DFT results

Ge(100)-(2×1):H with one H per dimer atom versus amorphous SiO2 with 4.1 OH nm⁻², initial uptake of GeH4 with no inhibitor, p_precursor = 10 Pa by transition-state theory on rev-vdW-DF2//r2SCAN+rVV10 (no better than guessing on published processes) (remark: this method missed its lab check on sticking probabilities; first steps on ideal surfaces, not a film's selectivity; one patch of a glass that a learned potential made; the reference surface relaxed to a lower form; the slab has a lower form; this approach missed its lab check on selectivity) → log10 of the ratio of the uptake rate on H-terminated Ge to that on SiO2 at 400 °C 0.4, log10 of the ratio of the uptake rate on H-terminated Ge to that on SiO2 at 500 °C 0.5, log10 of the ratio of the uptake rate on H-terminated Ge to that on SiO2 at 600 °C 0.5